Simulation summary

* TlGa2(BO3)3 (Cc): r2SCAN+rVV10 total magnetic moment per atom 0.00 μ_B/atom
* Ag₂SO₂ (P2₁3): DFT (r2SCAN) total magnetic moment per atom 0.00 μ_B/atom
* Li₂MgZnAs₂ (I-42d): DFT (r2SCAN) total magnetic moment per atom 0.00 μ_B/atom
* SbB₇O₁₂ (P1): DFT (r2SCAN) total magnetic moment per atom 0.00 μ_B/atom
* Ta₂WMo₂O₁₄ (Pmn2₁): r2SCAN+rVV10 total magnetic moment per atom 0.00 μ_B/atom
* HfRu(CN)6 (Fm-3m): DFT (r2SCAN) total magnetic moment per atom 0.00 μ_B/atom
* CdSnAs₂ (P3m1): r2SCAN+rVV10 total magnetic moment per atom 0.00 μ_B/atom
* TlIn2O3(OH)3 (Pmn21): HSE06+D3 total magnetic moment per atom 0.00 μ_B/atom